Computed values

## Ba3Ga2SnGe in Imm2, Mössbauer hyperfine parameters of 119Sn
r²SCAN results
δ(Sn) relative to CaSnO3 or SnO2: 1.91 mm/s
electric quadrupole splitting at the tin nucleus: 0.84 mm/s
EFG Vzz (Sn): -9.32 ×10²¹ V/m²
tin electric field gradient (EFG) asymmetry parameter: 0.77

## NaAg2PtCl8 in P2/m
r2SCAN+rVV10 results
calculated band gap Eg: 0.0 eV

## YSc11 in P6/mmm
r²SCAN results
PDOS(EF) of yttrium 4d orbitals per eV per atom of Y: 1.04
PDOS(EF) of scandium 3d orbitals per eV per atom of Sc: 0.88

## Na4La2Br9 in P-3c1
r2SCAN+rVV10 results
heat of formation: -1.9 eV per atom

## Ba6NiPdAu2 in R3
r²SCAN results
PDOS(EF) of barium 5d orbitals per eV per atom of Ba: 0.49
PDOS(EF) of nickel 3d orbitals per eV per atom of Ni: 0.15
PDOS(EF) of palladium 4d orbitals per eV per atom of Pd: 0.047
PDOS(EF) of gold 5d orbitals per eV per atom of Au: 0.015

## CaCu2Al10 in Fmmm
r²SCAN results
mean Bader charge on calcium atoms: 1.32 e
mean Bader charge on copper atoms: -1.36 e
mean Bader charge on aluminum atoms: 0.14 e

## Fr5AmO6 in C2/m
r²SCAN results
m*h,b: 4.8 mₑ
mh* (⊥ bc plane): 11 mₑ
c-axis hole effective mass: 41 mₑ

## YClF2 in Cmcm
r2SCAN shifted to the HSE06 gap results
refractive index n (λ → ∞): 1.73
electronic part of the relative permittivity (εel): 2.98
n(589 nm): 1.75
long-wavelength refractive-index anisotropy: 0.102
double refraction for 589 nm light: 0.111
Abbe number: 56